First-principles data

SrPbCu4O6 (C2/m) was studied in MACE-MPA-0 (machine-learned potential), where its E_f equals -1.13 eV atom⁻¹.
A (100) slab of B11 TiAu (5.0 Å thin film) was studied in HISS, where its N(E) within ~0.2 eV of E_F equals 0.782 states/eV per atom.
An isolated sheet of InSiTe3 (P-31m) (N = 2 layers) was studied in r2SCAN+D3(BJ), where its cleavage energy equals 0.29 J/m2.
Within r²SCAN, a neutral In vacancy (site 5 of 8) in In8PAs3Sb4 (Pm) (32-atom cell, from the pure elements) is found to have a formation energy E_f of 3.00 eV.
The (10-10) surface of YbZnSn (P63mc) (8.0 Å film) was studied in SOGGA, where its vacuum work function equals 4.24 eV.
Within MACE-MPA-0 (machine-learned potential), a Bi(W) center (site 1 of 2) in W4MoN5 (P-6m2) (substituted fraction x = 1/16) is found to have an energy of substitution of 3.47 eV.
Within PET-OMat-S (machine-learned potential), a N(i) (q = 0) center in Zr8C3N4 (C2/m) (30-atom host supercell, chemical potentials taken from the elemental phases) is found to have a formation energy E_f of -3.47 eV.
Within vdW-DF, a (100) slab of SrNiAs2 (Cmcm) (8.7 Å thin film) is found to have a vacuum work function of 2.90 eV.
Ni5Cu6 (C2/m) was studied in HSE (remark: doubtful: it includes the strain energy of another functional's geometry), where its E_f equals 0.14 eV atom⁻¹.
Within r²SCAN, a Mn(Ni) center in YNi3Cu2 (P6/mmm) (substituted fraction x = 1/18) (remark: doubtful) is found to have an energy of substitution of 0.11 eV.
Within rSCAN, Si5Ge2CSn2 (Cm) (remark: doubtful: it includes the strain energy of another functional's geometry) is found to have a mixing enthalpy with respect to Cm Si5Ge3Sn2 and Cm Si5C3Sn2 of 36.62 meV per atom.
An As(N) center (site 2 of 8) in Zn3In2Ge3N8 (Pm) (substituted fraction x = 1/16) was studied in SG4, where its calculated ε(lowest unoccupied) − ε(highest occupied) equals 0.148 eV.